Simulation summary

Crystal, Space group, Functional, Result
MgNi4CrO7, C2/m, HSE, maximum local magnetic moment 2.43 μ_B; μ0M 0.00 T; min(E_non-FM) − EFM -63 meV per magnetic atom
Ca2PbTe3, I4/mmm, r2SCAN+rVV10, theoretical density 5.64 g/cm³; energy above the convex hull of competing phases 11 meV atom⁻¹; cohesive energy Ec 3.94 eV atom⁻¹